Simulation summary

We ran scalar-relativistic r2SCAN on an isolated pair of neutral Zn and Se atoms (lowest electronic state found, positive if the Se end is positive) and found that its dipole moment with the atoms 0.25 Å apart is 4.39 D, its dipole moment with the atoms 0.3 Å apart is 0.42 D, its dipole moment with the atoms 0.35 Å apart is 0.46 D, its dipole moment with the atoms 0.4 Å apart is 0.62 D, its dipole moment with the atoms 0.45 Å apart is 2.92 D and its dipole moment with the atoms 0.5 Å apart is 1.81 D.

When gaseous MoOBr (name: bromooxomolybdenum) is calculated with ωB97M-V without VV10//ωB97X-D3(BJ), the total dipole moment is 1.65 D.

We ran ωB97M-V without VV10//ωB97X-D3(BJ) on gaseous Ir(O2CH)2 (name: bis(formato)iridium) and found that its total dipole moment is 0.00 D.

When gaseous TiCpCl3 is calculated with PBE0-D3(BJ), the permanent electric dipole moment is 4.38 D, the HOMO energy is -7.89 eV, the computed HOMO-LUMO gap is 5.03 eV, the zero-point energy is 235.5 kJ mol⁻¹ and the standard entropy S° at 298 K is 428 J/(mol K).

We ran scalar-relativistic r2SCAN on a two-atom system of uncharged Be and Mo in free space (lowest electronic state found, positive when Mo carries the partial positive charge) and found that its dipole moment with the atoms 0.35 Å apart is 1.49 D, its dipole moment with the atoms 0.4 Å apart is 1.71 D, its dipole moment with the atoms 0.45 Å apart is 2.02 D, its dipole moment with the atoms 0.5 Å apart is 2.35 D, its dipole moment with the atoms 0.6 Å apart is 2.95 D and its dipole moment with the atoms 0.7 Å apart is 3.35 D.

When gaseous Ba(C13H22N)2 (C13H22N has SMILES Cc1c(C)c(CCN(C)C)[c-](C)c1C) (from the crystal with space group R-3c, 6 formula units per primitive cell) is calculated with rev-vdW-DF2, the total dipole moment is 5.19 D, the mean Ba-C bond length is 2.974 Å and the mean Ba-N bond length is 2.938 Å.

When gaseous SnH2Me2 (name: dihydridodimethyltin) is calculated with ωB97M-V without VV10//ωB97X-D3(BJ), the total dipole moment is 0.73 D.

When an isolated pair of neutral Ne and Na atoms (lowest electronic state found, positive if the Na end is positive) is calculated with scalar-relativistic r2SCAN, the dipole moment with the atoms 1.4 Å apart is -1.92 D, the dipole moment with the atoms 1.5 Å apart is -1.98 D, the dipole moment with the atoms 1.6 Å apart is -2.01 D, the dipole moment with the atoms 1.8 Å apart is -1.98 D, the dipole moment with the atoms 2 Å apart is -1.85 D and the dipole moment with the atoms 2.2 Å apart is -1.66 D.

When gaseous Ti(C5Me5)(C3H3N2)3 (C3H3N2 has SMILES c1cn[n-]c1) (from the crystal with space group C2/c, 4 formula units per primitive cell) is calculated with rev-vdW-DF2, the total dipole moment is 4.17 D, the mean Ti-N bond length is 2.074 Å and the mean Ti-C bond length is 2.384 Å.

We ran scalar-relativistic r2SCAN on a two-atom system of uncharged H and Al in free space (lowest electronic state found, positive when Al carries the partial positive charge) and found that its dipole moment with the atoms 1.2 Å apart is -1.52 D and its dipole moment with the atoms 1.3 Å apart is -1.23 D.

When a two-atom system of uncharged La and Os in free space (lowest electronic state found, positive when Os carries the partial positive charge) is calculated with scalar-relativistic r2SCAN, the dipole moment with the atoms 0.4 Å apart is -4.46 D, the dipole moment with the atoms 0.45 Å apart is -4.12 D, the dipole moment with the atoms 0.5 Å apart is -2.22 D, the dipole moment with the atoms 0.6 Å apart is -3.02 D, the dipole moment with the atoms 0.7 Å apart is -4.59 D and the dipole moment with the atoms 0.8 Å apart is 0.09 D.

When gaseous Al2(C8H15N2)2(Me)4 (C8H15N2 has SMILES CC(C)(C)N=C1CCC[N-]1) (from the crystal with space group P21/c, 4 formula units per primitive cell) is calculated with rev-vdW-DF2, the total dipole moment is 4.26 D, the mean Al-N bond length is 1.954 Å and the mean Al-C bond length is 1.989 Å.

When gaseous Ru(CO)4(CNMe) (CNMe: methyl isocyanide) is calculated with PBE0-D3(BJ), the permanent dipole moment is 5.84 D, the HOMO level is -6.37 eV, the computed HOMO–LUMO gap is 5.63 eV, the ZPE is 212.1 kJ mol⁻¹, the standard entropy S° at 298 K is 503 J/(mol K) and the harmonic vibrational frequency of the most intense IR band is 2075 cm^-1.

When gaseous Rh(SiH3)Cl2 is calculated with ωB97X-D3(BJ), the permanent dipole moment is 0.92 D.

When gaseous La(hmds)3 (hmds: bis(trimethylsilyl)amido) is calculated with PBE0-D3(BJ), the permanent dipole moment is 0.01 D, the HOMO level is -6.52 eV, the computed HOMO–LUMO gap is 6.01 eV, the ZPE is 1794.6 kJ mol⁻¹, the standard entropy S° at 298 K is 1150 J/(mol K) and the harmonic vibrational frequency of the most intense IR band is 1055 cm^-1.

When gaseous YHCl2 (name: dichlorohydridoyttrium) is calculated with ωB97M-V without VV10//ωB97X-D3(BJ), the total dipole moment is 0.32 D.

When gaseous GeCl3(Me-amd) (name: trichloro(N,N'-dimethylacetamidinato)germane) is calculated with ωB97M-V without VV10//ωB97X-D3(BJ), the total dipole moment is 7.20 D.

We ran PBE0-D3(BJ) on gaseous SiCl3(NHtBu) and found that its permanent dipole moment is 2.92 D, its HOMO level is -7.56 eV, its computed HOMO–LUMO gap is 7.13 eV, its ZPE is 379.9 kJ mol⁻¹, its standard entropy S° at 298 K is 458 J/(mol K) and its harmonic vibrational frequency of the most intense IR band is 585 cm^-1.

We ran ωB97M-V without VV10//ωB97X-D3(BJ) on gaseous TeMe(NCO) (name: (isocyanato)(methyl)tellurium) and found that its total dipole moment is 3.53 D.

We ran PBE0-D3(BJ) on gaseous Rh(allyl)(chd) (chd: 1,3-cyclohexadiene) and found that its permanent dipole moment is 0.71 D, its HOMO level is -5.72 eV, its computed HOMO–LUMO gap is 4.62 eV, its ZPE is 512.0 kJ mol⁻¹, its standard entropy S° at 298 K is 409 J/(mol K) and its harmonic vibrational frequency of the most intense IR band is 3026 cm^-1.

We ran ωB97M-V without VV10//ωB97X-D3(BJ) on gaseous SeHBr (name: bromohydridoselenium) and found that its total dipole moment is 1.16 D.

When an isolated pair of neutral Li and Cu atoms (lowest electronic state found, positive if the Cu end is positive) is calculated with scalar-relativistic r2SCAN, the dipole moment with the atoms 0.7 Å apart is -5.40 D, the dipole moment with the atoms 0.8 Å apart is -5.09 D, the dipole moment with the atoms 0.9 Å apart is -4.48 D, the dipole moment with the atoms 1 Å apart is -4.01 D, the dipole moment with the atoms 1.1 Å apart is -3.73 D and the dipole moment with the atoms 1.2 Å apart is -3.60 D.

When gaseous AlCl2(NC4H8) (name: dichloro(pyrrolidino)aluminium) is calculated with ωB97M-V without VV10//ωB97X-D3(BJ), the total dipole moment is 2.51 D.

We ran ωB97M-V without VV10//ωB97X-D3(BJ) on gaseous SiFClI (name: chlorofluoroiodosilyl radical) and found that its total dipole moment is 0.89 D.

We ran rev-vdW-DF2 on gaseous Li8(OtBu)8 (from the crystal with space group I-4, 1 formula unit per primitive cell) and found that its total dipole moment is 0.01 D, its lowest harmonic frequency is 24 cm^-1, its mean Li-O bond length is 1.921 Å and its mean bridged Li-Li distance is 2.465 Å.

We ran scalar-relativistic r2SCAN on a two-atom system of uncharged Te and Hg in free space (lowest electronic state found, positive when Hg carries the partial positive charge) and found that its dipole moment with the atoms 0.4 Å apart is -3.14 D, its dipole moment with the atoms 0.45 Å apart is -3.57 D, its dipole moment with the atoms 0.5 Å apart is -0.53 D, its dipole moment with the atoms 0.6 Å apart is -1.47 D, its dipole moment with the atoms 0.7 Å apart is -1.41 D and its dipole moment with the atoms 0.8 Å apart is 0.67 D.

We ran ωB97X-D3(BJ) on gaseous Ti(C2H5)F3 and found that its permanent dipole moment is 2.00 D.

We ran scalar-relativistic r2SCAN on a two-atom system of uncharged F and Hf in free space (lowest electronic state found, positive when Hf carries the partial positive charge) and found that its dipole moment with the atoms 0.5 Å apart is 1.37 D, its dipole moment with the atoms 0.6 Å apart is 1.08 D, its dipole moment with the atoms 0.7 Å apart is 0.37 D, its dipole moment with the atoms 0.8 Å apart is -4.38 D, its dipole moment with the atoms 0.9 Å apart is -3.89 D and its dipole moment with the atoms 1 Å apart is -3.98 D.

When gaseous SeH(SMe) (name: hydrido(methanethiolato)selenium) is calculated with ωB97M-V without VV10//ωB97X-D3(BJ), the total dipole moment is 1.53 D.

We ran ωB97M-V without VV10//ωB97X-D3(BJ) on gaseous TiH(NHMe)3 (name: hydridotris(methylamido)titanium) and found that its total dipole moment is 1.97 D.

When gaseous SiMe4 (name: tetramethylsilane) is calculated with ωB97M-V without VV10//ωB97X-D3(BJ), the total dipole moment is 0.00 D.

We ran PBE0-D3(BJ) on gaseous TeH(NMe2) and found that its permanent dipole moment is 0.98 D, its HOMO level is -6.26 eV, its computed HOMO–LUMO gap is 5.22 eV, its ZPE is 232.2 kJ mol⁻¹, its standard entropy S° at 298 K is 331 J/(mol K) and its harmonic vibrational frequency of the most intense IR band is 2967 cm^-1.